Calculations on MgRh2Si (Fm-3m) with AM05 yield a cell volume per atom of 13.2 Å^3/atom.
Calculations on Rh6Al2B (Fm-3m) with r²SCAN yield a cell volume per atom of 13.2 Å^3/atom.